At the DFT (r2SCAN) level, Sc4BiTeSeS in P2/m shows a mean distance between the bismuth site and the 6 closest atoms of 2.926 angstrom. According to DFT (PBEsol), Bi6GeTe3Se2 in C2/m has a mean distance between the bismuth site and the 6 closest atoms of 3.105 angstrom. At the hybrid DFT (HSE06) level, Sr2BiNbO6 in C2/m shows a mean distance between the bismuth site and the 6 closest atoms of 2.336 angstrom. At the hybrid DFT (HSE06) level, BaSrLaBiO6 in Cm shows a mean distance between the bismuth site and the 6 closest atoms of 2.101 angstrom. According to DFT (r2SCAN), La4BiAs2Te in P2/m has a mean distance between the bismuth site and the 6 closest atoms of 3.282 angstrom. At the DFT (r2SCAN) level, Bi4GeSe3 in P2/c shows a mean distance between the bismuth site and the 6 closest atoms of 3.043 angstrom.